DFT results

Bi3As5Te6 (space group Pm, no. 6) / DFT (r2SCAN) / mean distance from Bi to its 3 nearest neighbours 2.904 Å
BiSb2As5Te6 (space group Pm, no. 6) / DFT (r2SCAN) / mean distance from Bi to its 3 nearest neighbours 2.816 Å / mean distance from Sb to its 3 nearest neighbours 2.875 Å